Calculated properties

[DFT (PBE)] bismuth oxyselenide (I4/mmm): calculated minimum direct energy gap = 1.516 eV
[DFT (PBEsol)] FeSi-type osmium monosilicide, (111) in-plane biaxial strain of -2%: calculated minimum direct energy gap = 0.476 eV; vs measured: unstrained OsSi (P213): band gap = 0.34 eV (direct)